First-principles data

## monoclinic NiNbRbS3 (P2_1/m, monoclinic)
r²SCAN results
size of the Ni NMR quadrupolar coupling CQ: 8.69 MHz
highest nuclear quadrupole resonance frequency of nickel: 4.54 MHz
electric field gradient Vzz at Nb: -5.93 ×10²¹ V/m²
Nb-site field-gradient asymmetry parameter: 0.51
size of the Nb NMR quadrupolar coupling CQ: 45.9 MHz
highest nuclear quadrupole resonance frequency of niobium: 7.49 MHz

## NaAmNb4O12 (I4/mmm)
r²SCAN results
formation enthalpy: -2.90 eV atom⁻¹